1. TaMnSe5 (P21/m), spins ferromagnetic: PBEsol+SOC net moment 0.52 μB/atom
2. Zr2HfSe6 (P-31m), P-31m site ordering, fraction of unlike pairs = 33%: r2SCAN+D3(BJ) volume 25.4 Å³/atom
3. Al3FeRu4 (P4/mmm), -2.25% axial strain in the [001] direction: DFT (PBEsol) density of states within about 0.4 eV of the Fermi level 0.661 states/eV per atom, largest spin moment on one atom 2.440 μB, energy relative to the unstrained cell 5.613 meV/atom, uniaxial stress, positive in tension -5.993 GPa
4. Al3Cu2 (I4/mmm): rMS-RPBEl volume 14.1 Å³/atom
5. AuS (C2/m): N12-SX calculated smallest direct gap 2.055 eV
6. Ni2CuTi5 (Imm2): EAM (force field) bulk modulus 104 GPa
7. CsGeO6I (P312): DFT (PBEsol) (remark: doubtful: two programs disagree under PBEsol) hole mass (harmonic mean over directions) 2.777 m_e
8. Zn2Rh4TiMg (P4/mmm): r2SCAN meta-GGA lattice constant a 4.272 Å, lattice constant c 6.074 Å, density 9.207 g/cm³, mean distance to the nearest neighbour 2.613 Å, shortest distance from Ti to its first shell of neighbours 2.604 Å, longest distance from Ti to its first shell of neighbours 2.604 Å